Computed values

* HF2⁻-mediated Si–O bond breaking with NH4⁺ participation in the SiO2 model compound Si(OSiH3)2(OH)-OH in water, 3 further explicit waters, etchant at 1 mol/L, its parts already together, associative path: ωB97M-V/SMD//B3LYP-D4 (remark: this method missed its lab check) reactant complex (RC) electronic energy relative to infinitely separated reactants -50.8 kJ mol⁻¹, TS1 electronic energy relative to the free reactants (Si-F bond forms) -25.7 kJ mol⁻¹, electronic energy of INT1 (adduct) relative to the isolated reactants -41.2 kJ mol⁻¹, electronic energy change from the isolated reactants to transition state 2 (hydrogen transfer) -7.0 kJ mol⁻¹, relative electronic energy of the second intermediate (adduct, separated reactants set to zero) -46.1 kJ mol⁻¹, electronic energy of INT3 (adduct) relative to the separated reactants -51.6 kJ mol⁻¹
* hydroxylated hexagonal La2O3(0001), with 10.0 OH per nm², band of the bend of OH bonded to three La (the highest in wavenumber of 3 such; one mode per cell) at the reacting site before the step O-H* + MoO2Cl2 → O-MoO2Cl* + HCl, 1.2 nm² cell: DFT (PBEsol) (remark: not checked against measurements; one of several forms of this termination) absolute IR intensity A per cell (E-field perpendicular to the surface) 0.6 km/mol
* β-Si3N4(0001) slab terminated by 6.0 NH2 and 6.0 NH per square nanometer of surface, N atom (in C6H18N3Si; bonded to 2 C and Si; one of 3 alike) of the adsorbed product of the step N-H* + SiH(NMe2)3 → N-Si(NMe2)3* + H2, coverage 0.67 per nm²: HSE06 ΔSCF on r²SCAN+rVV10 geometries (remark: its lab check passed, but had no case like this; the product may have lower forms) N 1s core-level binding energy (CLBE, from the surface's pre-adsorption vacuum level, aligned to one measured peak) 402.57 eV, N 1s relative binding energy (substrate line set to zero) 2.13 eV
* copper (space group No. 225), cleavage along a (111) plane decorated with H interstitials, 2.01 H per nm² or 1 per 9 primitive cells of the plane, neutral cell, cut between atomic planes 2.06 Å apart: r2SCAN meta-GGA E_seg per H atom (bulk → relaxed cleavage surface, negative values weaken cohesion) -0.77 eV, relative change in relaxed cleavage energy compared with the pristine crystal -7.9 %
* H-transfer step from adsorbed CH3C to the Rh(100) surface, CH3C* → CH2C* + H*: harmonic transition-state theory on rev-vdW-DF2 (remark: this method missed its lab check on barriers) log₁₀ of the forward rate constant k_f (s⁻¹) at 200 °C 6.2, log₁₀ of the forward rate constant k_f (s⁻¹) at 300 °C 7.3, log₁₀ of the forward rate constant k_f (s⁻¹) at 400 °C 8.1, log10 of the backward rate constant in site⁻¹ s⁻¹ at 300 °C and unit coverages 8.0
* gaseous NiH(GeH3)Cl2: PW6B95-D3(BJ)//ωB97X-D3(BJ) (remark: spin-contaminated; a species has a lower, rearranged form) ΔE_ST (triplet minus singlet) 7.6 kJ mol⁻¹
* HCHO* → HCO* + H* on Mo(110) precovered with 12.5 CO/nm², 1.12 nm² cell: optB88-vdW//rev-vdW-DF2 (remark: not checked against measurements) reaction energy with each species adsorbed separately -0.09 eV
* clean Pt(111) single-crystal surface, ordered monolayer of the thiol C6H5F9S (R-SH → RS* + ½ H2, R = 1H,1H,2H,2H-perfluorohexyl), 3.75 molecules per nm², 1 per cell: rev-vdW-DF2 (remark: this kind of calculation missed its lab check; such changes were mostly too negative) work function change upon coating -0.38 eV
* gas-phase formation of SiClI(CH3)2 and CH4 from SiCl(CH3)3 and HI by protonolysis: r²SCAN-D4//ωB97X-D3(BJ) Δ_rH(298 K) -83.2 kJ mol⁻¹
* amorphous indium gallium oxide with an atomic In:Ga ratio of 1:5, O atom (bonded to 3 Ga; 2.81 Å from the defect) at an O vacancy (charge +2; the missing O was bonded to 3 Ga; nearest metals Ga at 1.9 Å, Ga at 1.9 Å, Ga at 2.0 Å, Ga at 3.5 Å and Ga at 3.6 Å): LAK on r²SCAN geometries (remark: such values missed their lab check; a learned potential made the glass) NQCC C_Q for ¹⁷O 5.68 MHz
* 4H-silicon carbide, S_C-O_C pair, 4H polytype, charge +2, on the C site with 4 Si at 1.89 Å, atom: Si with 2 C at 1.87 to 1.88 Å, 1 O at 1.95 Å, 1 Si at 2.41 Å and 1 S at 2.46 Å, 2.0 Å from the defect: PBEsol ΔSCF on r²SCAN geometries (remark: such values missed their lab check; the frozen core may make Si's shifts 10 to 20% too large) Si 2p binding energy shift with respect to the corresponding site in the pristine bulk 1.21 eV, Si 2p XPS chemical shift vs. the mean of all silicon sites in the defect-free crystal 1.23 eV
* amorphous multicomponent oxide with In, Ga and Zn cations in a mole ratio of 3:1:2, O atom (bonded to 2 In and 1 Ga; 3.59 Å from the defect) at an O vacancy (charge +2; the missing O was bonded to 2 In, 1 Ga and 1 Zn; nearest metals In at 1.9 Å, Ga at 2.0 Å, In at 2.6 Å, In at 2.9 Å and Zn at 3.2 Å): LAK on r²SCAN geometries (remark: such values missed their lab check; a learned potential made the glass; includes a lasting rearrangement of the glass; the sign means little, as η is near 1) NQCC C_Q for ¹⁷O -4.65 MHz